DFT results

antipolar orthorhombic (Pbca) ZrO2 with La on 6.25% of the cation sites and compensating vacancies on 1.56% of the O sites, with the dopants filling adjacent cation planes in turn, normal to the polar phase's b axis (stress-free, Zr30La2O63 cell) was studied in DFT-r2SCAN (remark: not checked against measurements), where its minimum pseudocubic lattice parameter equals 5.078 Å, its intermediate pseudocubic lattice parameter equals 5.141 Å and its longest edge of the pseudocubic cell equals 5.297 Å.

Within DFT-r2SCAN, an H atom (neighbours Zn at 1.70 Å (which has 3 O), In at 1.95 Å (5 O); nearest O at 2.56 and 2.70 Å) at an O vacancy holding two H (charge +2; as one H on metal and a hydroxyl; the missing O was bonded to 1 In, 2 Ga and 1 Zn; nearest metals Zn at 1.8 Å, In at 2.0 Å, Ga at 2.4 Å, Ga at 2.8 Å and Ga at 3.2 Å) in amorphous In-Ga-Zn oxide (In:Ga:Zn = 1:2:1) (remark: such values missed their lab check, which had only other elements; a learned potential made the glass; includes a lasting rearrangement of the glass) is found to have a ²H NMR quadrupolar coupling parameter C_Q of 0.054 MHz and an asymmetry parameter η of the electric field gradient tensor of 0.31.

Within transition-state theory with Eckart tunneling on PW6B95-D3(BJ)//ωB97X-D3(BJ), the gas-phase abstraction Cu(iPr-amd) + Cl → Cu(CH3CH(CH3)NC(CH3)NC(CH3)CH3) + HCl (iPr-amd: N,N'-diisopropylacetamidinate) (remark: not checked against measurements; in ωB97M-V at 300 °C it's limited by collisions, so only an upper bound; overstated, as the saddle lies below the reactants; the pair may be trapped as a complex) is found to have a base-10 logarithm of the limiting high-pressure rate constant k_∞ in cm³ molecule⁻¹ s⁻¹ at 100 °C of -9.4, a base-10 logarithm of the limiting high-pressure rate constant k_∞ in cm³ molecule⁻¹ s⁻¹ at 200 °C of -9.3, a base-10 logarithm of the limiting high-pressure rate constant k_∞ in cm³ molecule⁻¹ s⁻¹ at 300 °C of -9.3 and a base-10 logarithm of the limiting high-pressure rate constant k_∞ in cm³ molecule⁻¹ s⁻¹ at 400 °C of -9.3.

The 6 Ga atoms in amorphous oxide with a metal composition of In:Ga:Zn = 5:1:6 (defect-free, quenched sample 3) was studied in HSE06 on r²SCAN geometries (remark: such values missed their lab check; a learned potential made the glass), where its absolute gallium-71 quadrupolar coupling C_Q averaged over all gallium atoms equals 18.3 MHz and its mean absolute ⁷¹Ga quadrupolar coupling constant C_Q over the 5 sites coordinated by 4 O atoms equals 19.3 MHz.

Sc on Si's site in α-quartz SiO2 (P3221) (charge +1, spin 1, about C1 symmetry, nucleus: Si with 4 O at 1.61 to 1.66 Å, 1.66 Å from the atom with the most spin) was studied in DFT-HSE06 (remark: a lower, rearranged state exists), where its N↑ − N↓ in the atom's Voronoi cell equals 0.002 electrons, its s-orbital spin population in the atom's PAW sphere equals -0.004 electrons, its p-projected spin magnetization within the atom's PAW sphere equals -0.006 electrons and its atomic d spin population ρ_d (PAW sphere) equals 0.005 electrons.

AlN (P63mc) (wurtzite structure, in uniaxial strain normal to (10-10), lateral lattice held) was studied in DFT-r2SCAN (remark: not checked against measurements), where its theoretical strength in uniaxial strain, taken at the first true-stress peak equals 47.1 GPa, its engineering tensile strain at peak stress equals 18 % and its ideal strength σ_max normalised to the longitudinal elastic modulus equals 0.115.

Within DFT-r2SCAN, interstitial F at the metastable form of the coincidence interface of Al3Sc(111) with N-terminated wurtzite AlN(000-1) (most stable site, one solute atom per 1.16 nm², matched at 4:13 surface cells, rotated by 13.9°, AlN strained by 3.2% and 3.2%) (remark: an idealized interface, with no sites tried inside the AlN; the clean interface may be only metastable) is found to have a shortest F-Al distance from the solute of 2.09 Å, a shortest F-Sc distance from the solute of 2.11 Å, a shortest F-N distance from the solute of 2.52 Å, a Hirshfeld magnetic moment of the F solute of 0.00 Bohr magnetons and a V_Voronoi of the F solute of 13.4 Å³.

the aqueous cleavage of the Sn-N bond of Sn(OH)3-NHSn(OH)3 (a cluster model of the oxidised surface of a nitride of Sn) by HF with H3O⁺ (3 further explicit waters, etchant at 1 mol/L, its parts already together, a path on which the metal first binds the new group) was studied in B3LYP-D4/C-PCM (remark: this method missed its lab check; the metal has fewer neighbors than in many solids, so may react far more easily than its film; the metal may hold too few waters; ωB97M-V's barriers on metals are below measured ones; forms with a further bridge, which can be much lower, were left out), where its ΔG(lower → upper point) at T = 25 °C using the barrier-determining pair from ωB97M-V equals 71.8 kJ mol⁻¹.

CH3NH2 on Si-terminated tetragonal WSi2(112) was studied in optB88-vdW//rev-vdW-DF2 (remark: the same calculation in rev-vdW-DF2 missed its lab check on binding energies), where its G_ads (harmonic), 10 Pa, 200 °C equals 0.00 eV, its G_ads (harmonic), 10 Pa, 300 °C equals 0.25 eV and its G_ads (harmonic), 10 Pa, 400 °C equals 0.49 eV.

An Al atom (bonded to 5 O at 1.80 to 1.90 Å; 3.2 Å into the amorphous Al2O3 from the interface) in a stack of Al2O3-on-germanium system with (001) substrate orientation was studied in r²SCAN ΔSCF on HSE06 geometries (remark: atoms' shifts narrowly missed their lab check; one small model of the interface; the frozen core made Al's shifts 12% off in test molecules), where its Al 2p binding energy shift relative to the average inside the amorphous Al2O3 equals -0.18 eV.

the gas-phase reaction InH3 + NH3 → InH2(NH2) + H2 was studied in ωB97M(2)//PBE0-D3(BJ) (remark: not checked against measurements), where its ΔH_298K for the reaction equals -11.6 kJ mol⁻¹.

loss of a C atom from CHC* to the Hf/N-terminated HfN(100) surface, leaving CH* + C* was studied in rev-vdW-DF2 (remark: not checked against measurements; the program warned about an electronic state), where its ΔE_rxn (species adsorbed separately) equals 1.62 eV.

Within DFT (LDA), the polar Pca2₁ phase of Hf0.5Zr0.5O2 with 12.5 cat.% Al and F on 6.25% of anion sites (stress-free, one quasi-random Hf14Zr14Al4O60F4 cell) (remark: not checked against measurements; a more distorted form of the stress-free polar phase is lower; uncertain, as one strain is very soft) is found to have a bulk modulus (Voigt–Reuss–Hill average) of 200 GPa and a Hill-averaged shear modulus of 91 GPa.

Within DFT-PBEsol, the band of the bend of SiH bonded to Ge and two Si (2 modes per cell) at the reacting site after the step GeH3* → GeH* + H2(g) (at two bonded surface atoms (Ge-GeH3 and Ge-H)) on otherwise H-covered Si(110) (1.3 nm² cell) (remark: the product may have lower forms) is found to have an intensity-weighted ⟨ν̃_harm⟩ of 597 1/cm.

Within DFT-HSE06, oxygen-site carbon in ordered Hf0.5Zr0.5O2 (Pc) (polar orthorhombic phase, Hf and Zr in alternate (001) planes, charge +3, spin 1/2, on the O site with 2 Hf and 2 Zr at a mean 2.19 Å, about C1 symmetry, nucleus: Hf with 7 O at 2.03 to 2.25 Å, 3.2 Å from the atom with the most spin) (remark: the isotropic part lacks core polarization) is found to have a principal component of A(¹⁷⁷Hf) with the smallest absolute value of 28.7 MHz, an intermediate-magnitude principal value of the ¹⁷⁷Hf hyperfine tensor of 29.2 MHz and a largest-magnitude principal value of the ¹⁷⁷Hf hyperfine tensor of 34.7 MHz.

Within r²SCAN+rVV10, the etch reaction ZnF2(s) + 2 H2(g) → ZnH2(g) + 2 HF(g) of bulk solid phase of ZnF2 (P42/mnm) is found to have a total reaction energy per atom removed of 3.90 eV.

The vacancy-hydrogen pair (V_{O}–H_{i}) in monoclinic Ga2O3 (on the O site with 3 Ga neighbours at a mean 1.91 Å, net spin 1 μB at charge +2 and 0 μB at charge +1, in a metastable form at charge +2) was studied in DD-r²SCAN (remark: one charge is never the lowest (negative U); the pair isn't bound at some charges; such barriers missed their lab check, and real ones can be far lower), where its classical activation energy for electron capture at charge +2, from the CC diagram equals 1.49 eV.

Within optB88-vdW//rev-vdW-DF2, the reaction NH3* + O* → NH2* + OH* on Ni/Si-terminated NiSi(010) (axes b < a < c) (remark: not checked against measurements) is found to have a ΔE_rxn (species adsorbed separately) of 0.20 eV.

The strontium-hydrogen pair (Sr_{Hf}–H_{i}) in m-HfO2 (net spin 1 μB at charge -2 and 0 μB at charge -3) was studied in DD-r²SCAN (remark: one charge is never the lowest (negative U); the pair isn't bound at some charges; the host also self-traps holes; such values missed their lab check), where its vertical PL energy, valence band hole captured by the defect at q = -3 equals 1.58 eV and its vertical hole photoionization energy of the defect in charge state -2 equals 5.60 eV.

SrHgSn (P63mc) (r2SCAN structure) was studied in LAK (remark: its Fermi surface is small, so slight doping could change this greatly), where its specific Sharvin conductance, (0001) plane equals 0.0335 ×10¹⁵ S/m², its specific Sharvin conductance, (10-10) plane equals 0.0448 ×10¹⁵ S/m², its specific Sharvin conductance, (11-20) plane equals 0.0445 ×10¹⁵ S/m² and its specific Sharvin conductance, (10-11) plane equals 0.0427 ×10¹⁵ S/m².

An O atom (bonded to C and Pd; one of 4 alike) of gaseous bis(acetylacetonato)palladium (Pd(acac)2) (isolated molecule) was studied in HSE06 ΔSCF on r²SCAN+rVV10 geometries (remark: its lab check passed, but lacked some of these elements), where its E_B(O 1s) (E_vac = 0, calibrated to one experimental line) equals 537.09 eV and its O 1s binding energy shift relative to O bonded to 2 H in gas-phase H2O equals -2.81 eV.

The reaction RuO4 → RuO3* + O* at a full inhibitor layer of trimethylamine (bound by NMe3 → C3H8N* + ½ H2; 3.2 per nm²), less one molecule per cell, on bare Ru(0001) (1.57 nm² cell, gas at 10 Pa) was studied in transition-state theory on optB88-vdW//r²SCAN+rVV10 (remark: not checked against measurements; an unconfirmed saddle; its electronic state is in doubt; with estimated vibrations), where its log10(r_net / s⁻¹) per site at 150 °C, competing reactions neglected equals 4.3, its log10(r_net / s⁻¹) per site at 250 °C, competing reactions neglected equals 4.2 and its log10(r_net / s⁻¹) per site at 350 °C, competing reactions neglected equals 4.1.

Within PBEsol ΔSCF on r²SCAN+rVV10 geometries, an N atom (bonded to 2 C) of gaseous N,N'-diisopropyl-N'',N''-dimethylguanidine (Hguan) (isolated molecule) is found to have an E_B(N 1s) (E_vac = 0, calibrated to one experimental line) of 402.79 eV and a N 1s binding energy shift relative to N bonded to 3 H in gas-phase NH3 of -2.73 eV.

heavily bismuth-doped 3C-SiC (F-43m, doping concentration 1.8×10²¹ cm⁻³, 3.7% Si-site substitution) (periodic array of neutral dopants, at the undoped r2SCAN lattice, no spin-orbit coupling) was studied in TASK on r²SCAN geometries (remark: the same calculation in HSE06 missed its lab check), where its calculated bandgap shift upon doping, measured between the host-like band edges equals -0.030 eV.

Within r²SCAN on r²SCAN+rVV10 geometries, a Si atom (in ClH2Si; bonded to 2 H and Cl, and to N of the surface) of reacted SiH2Cl2 (split into ClH2Si (on Ga and N) and Cl (on Ga)) on bare GaN(10-10) surface (coverage 1.01 per nm²) (remark: other products may be lower) is found to have a net Bader charge of the silicon atom in the ground state of 2.74 e, a Si Bader charge (core-hole state, incl. hole charge) of 2.04 e and an increase in the adsorbate's Bader electron population with the core hole (an overestimate of the charge transfer) of 0.45.

the gas-phase reaction SnCl3(OSiH3) → SnCl2(OSiH3) + Cl was studied in PBE0-D3(BJ), where its Sn-Cl bond distance to the departing ligand in the reactant complex equals 2.295 Å, its summed Wiberg-Mayer bond order to the departing ligand equals 0.84, its relaxed force constant of the breaking bond equals 245 N/m, its net Bader charge on the leaving group in the reactant equals -0.53 e and its unrelaxed electronic dissociation energy equals 359 kJ mol⁻¹.

An O atom (bonded to 1 In, 1 Ga and 3 Zn; 3.21 Å from the defect) at an O vacancy holding two H (charge +2; as one H on metal and a hydroxyl; the missing O was bonded to 1 Ga and 3 Zn; nearest metals Zn at 1.8 Å, Zn at 1.9 Å, Zn at 2.7 Å, Ga at 3.1 Å and In at 3.4 Å) in amorphous InGaZnO4 (a-InGaZnO4) was studied in HSE06 on r²SCAN geometries (remark: such values missed their lab check; a learned potential made the glass), where its ¹⁷O quadrupolar coupling constant C_Q equals -2.87 MHz.

gaseous OsO3 was studied in ωB97X-D3(BJ), where its dipole moment equals 0.00 D.

Within LAK ΔSCF on r²SCAN geometries, a Zn atom (with a share of the trapped electrons; neighbours O at 1.95, 2.00 and 2.06 Å; nearest metal In at 2.68 Å; 2.48 Å from the defect) at interstitial H (charge -1; as a hydroxyl; nearest metals Ga at 2.4 Å, Zn at 2.5 Å, Zn at 2.6 Å, Ga at 2.8 Å and Ga at 3.0 Å) in amorphous oxide with a metal composition of In:Ga:Zn = 1:1:4 (remark: not checked against measurements; a learned potential made the glass; it may ionize in a larger cell; metals trap two of the electrons, and in HSE06 such forms are almost never as stable as charge +1; without the cell's charged background, about 0.2 eV higher per unit of positive charge) is found to have a Zn 2p core-level binding energy shift relative to the Zn average in the defect-free film of 0.24 eV.

an O vacancy near the interface of amorphous HfO2 on amorphous InGaZn4O7 (2.7 Å into the amorphous InGaZn4O7 from interface 1, at a site bonded to 1 Ga + 3 Zn) was studied in HISS (remark: one site in one model; includes a wider rearrangement of the stack; not converged with the cell's size; a lower structure may be missing; the same calculation in HSE06 missed its lab check), where its defect effective U parameter centered on charge state +1 equals -1.45 eV.

A vacancy of Si in Si2N2O (Cmc21) (net spin 1 μB at charge -1 and 0 μB at charge -2, in a metastable form at charge -2) was studied in DD-r²SCAN (remark: one charge is never the lowest (negative U); such barriers missed their lab check, and real ones can be far lower), where its classical activation energy for electron capture at charge -1, from the CC diagram equals 2.31 eV, its Marcus barrier for conduction-band electron capture by the -1 charge state equals 2.33 eV and its nonradiative hole capture barrier in the Marcus approximation, charge state -2 before capture equals 1.09 eV.

Within DFT-r2SCAN, an O atom (bonded to 2 In and 1 Ga; 2.67 Å from the defect) at interstitial H (charge -1; as H on metal; nearest metals Ga at 1.5 Å, Ga at 2.5 Å, In at 2.6 Å, In at 3.0 Å and In at 3.1 Å) in amorphous oxide with a metal composition of In:Ga:Zn = 2:2:1 (remark: such values missed their lab check; a learned potential made the glass; usually not the lowest form at this charge; includes a lasting rearrangement of the glass) is found to have a ¹⁷O quadrupolar coupling constant C_Q of 4.73 MHz and an asymmetry parameter η of the electric field gradient tensor of 0.47.